DFT-r2SCAN run on (10-10) Fe2TaAl surface in P3m1, trigonal finished: surface energy per unit area = 2.55 J/m2
DFT-r2SCAN run on (20-21) CoAuO2 surface in P6_3/mmc, hexagonal, spin-restricted (remark: may be polar) finished: surface energy per unit area = 1.38 J/m2
r2SCAN+rVV10 run on (112) Cs2MgTe2 surface in P-4m2, tetragonal finished: surface energy per unit area = 0.21 J/m2
DFT-r2SCAN run on (10-11) NaBaP surface in P6_3/mmc, hexagonal (remark: perhaps lowered by a distortion) finished: surface energy per unit area = 0.48 J/m2